Calculated properties

Formula; Space group; Case; Functional; Remark; Result; measured
ScCo2In; Fm-3m; -; PBEsol+DMFT; -; computed band gap 0.0 eV; -
brookite (TiO2); -; +1.6% uniaxial strain along [001]; GGA-PBEsol; -; "lowest Γ-point phonon frequency excluding acoustic modes (imaginary reported as negative) 115.8 cm⁻¹; relative permittivity εr (electronic contribution, averaged over directions) 7.031; directionally averaged long-wavelength refractive index 2.652"; "unstrained TiO2 (brookite, Pbca): refractive index = 2.7; unstrained TiO2 (rutile, P42/mnm): electronic permittivity = 7.3 (square of refractive index)"
Ba2STe; R3m; -; GGA-PBEsol; -; computed band gap 2.2 eV; -
monoclinic BiCaS2Br; C2/m, No. 12; -; rev-vdW-DF2; -; computed band gap 2.0 eV; -
orthorhombic Sn2Ba3O7; Cmmm, No. 65; -; GGA-PBEsol; -; atomic volume 16 Å^3/atom; -
trigonal GeSiC; P3m1, No. 156; -2% uniaxial strain along [0001]; MACE-MPA-0 (machine-learned potential); -; atomic volume 14 Å^3/atom; -
orthorhombic Ni2ZnCa2; Immm, No. 71; -0.8% biaxial strain in the (100) plane; r²SCAN; without LO-TO splitting; highest Γ-point phonon frequency 217 cm⁻¹; -
Ga4B2PSb5; P3m1; -; r²SCAN; -; formation energy 0.0 eV/atom; -